Calculated properties

We ran r2SCAN + SOC on CoMg3Rh2Sn3 (P-62m, no. 189) and found that its magnetocrystalline anisotropy K is 0.32 MJ/m³ and its MAE is 0.31 meV per magnetic atom. When AuPd3 (I4/mmm, no. 139) is calculated with r2SCAN + SOC, the magnetocrystalline anisotropy K is -0.014 MJ/m³ and the MAE is -0.0019 meV per magnetic atom. When Fe5Ge (P-3m1, no. 164) is calculated with r2SCAN + SOC, the magnetocrystalline anisotropy K is 1.74 MJ/m³, the MAE is 0.16 meV per magnetic atom, the anisotropy field is 2.1 T, the κ (magnetic hardness) is 0.71 and the BH_max limit is 872 kJ/m³. When Co3Ni (Pmm2) is calculated with r2SCAN + SOC, the magnetocrystalline anisotropy K is 0.44 MJ/m³, the MAE is 0.029 meV per magnetic atom, the anisotropy field is 0.66 T, the κ (magnetic hardness) is 0.44 and the BH_max limit is 539 kJ/m³. We ran r2SCAN + SOC on AsBa2Fe4P3 (Amm2, no. 38) and found that its magnetocrystalline anisotropy K is 0.033 MJ/m³ and its MAE is 0.010 meV per magnetic atom. When L10 PtV is calculated with r2SCAN + SOC, the magnetocrystalline anisotropy K is -1.79 MJ/m³ and the MAE is -0.32 meV per magnetic atom. When Fe4V15W (P4/mmm, no. 123) is calculated with r2SCAN + SOC, the magnetocrystalline anisotropy K is -0.54 MJ/m³ and the MAE is -0.062 meV per magnetic atom. When TiMnSb (Pnma) is calculated with r2SCAN + SOC, the magnetocrystalline anisotropy K is 0.026 MJ/m³, the MAE is 0.0091 meV per magnetic atom, the anisotropy field is 0.16 T, the κ (magnetic hardness) is 0.43 and the BH_max limit is 34 kJ/m³. We ran r2SCAN + SOC on PtS8V4 (P6_3/mmc, no. 194) and found that its magnetocrystalline anisotropy K is -0.25 MJ/m³ and its MAE is -0.34 meV per magnetic atom. We ran r2SCAN + SOC on Al3CrS6 (R3, no. 146) and found that its magnetocrystalline anisotropy K is 0.0012 MJ/m³ and its MAE is 0.0014 meV per magnetic atom. When CuNiPd4 (P4/mmm, no. 123) is calculated with r2SCAN + SOC, the magnetocrystalline anisotropy K is -0.34 MJ/m³ and the MAE is -0.18 meV per magnetic atom. When Gd2PoS2 (P-3m1, no. 164) is calculated with r2SCAN + SOC, the magnetocrystalline anisotropy K is 0.22 MJ/m³ and the MAE is 0.096 meV per magnetic atom.